Within LDA, Au$_2$InGa$_2$ in P6$_3$/mmc, #194 is found to have an electronic DOS in a window of about ±0.4 eV centered on the Fermi energy of 0.343 states/eV per atom.
A neutral nitrogen vacancy in BaC$_2$N$_2$S$_2$ in C2/c, #15 (28-site supercell) was studied in LDA, where its net spin magnetization integrated over the cell equals 1 μB and its maximum local spin moment equals 0.580 μB.
SnGeSb$_4$Te$_8$ in Cm, #8 was studied in PBE+D3(BJ), where its mean atomic volume equals 31.0 Å³/atom.
A neutral silicon vacancy in C40 MoSi$_2$ (molybdenum-rich, 27 atoms/cell) was studied in PBEsol, where its defect formation energy equals 1.17 eV.
Within PBE, ordered NiGe$_{0.5}$Si$_{0.5}$ in Pmn2$_1$, #31 is found to have an electronic DOS in a window of about ±0.2 eV centered on the Fermi energy of 0.311 states/eV per atom.
A neutral germanium-on-sulfur antisite (next to 1 Ge and 2 Sn) in SnGe$_3$S$_2$Se$_2$ in Pm, #6 (32-atom supercell, referenced to the pure elements) was studied in rVV10, where its defect formation energy equals 2.74 eV.
Within PBEsol, Ge$_2$BiSbTe$_5$ in Cm, #8 is found to have a cell parameter a of 13.43 angstrom, a unit cell dimension b of 6.048 angstrom, a c of 9.500 angstrom, a ρ of 6.745 g/cm³, an avg. NN distance r$_{NN}$ of 2.861 angstrom and a lattice parameter β (conventional cell) of 134.7 °.
B$_{12}$AsP in R3m, #160 was studied in LDA, where its heat of formation equals -0.24 eV/atom.
Within r2SCAN, Ba$_3$Ge$_2$ in P4$_3$2$_1$2, #96 is found to have a calculated energy band gap of 0.65 eV.
Sb substituting for W in 2H-WSe2 in P63/mmc (1 in 8) was studied in PBE (remark: doubtful), where its net spin magnetization integrated over the cell equals 0.488 μB and its maximum local spin moment equals 0.143 μB.
The (010) surface of SnSiO4 in Cmmm (12.9 Å film) was studied in r2SCAN, where its ionization potential equals 7.56 eV.
Ga$_2$Al$_2$Sb$_3$P in P3m1, #156 was studied in PET-OMAD-S (machine-learned potential), where its bulk modulus B equals 55 GPa.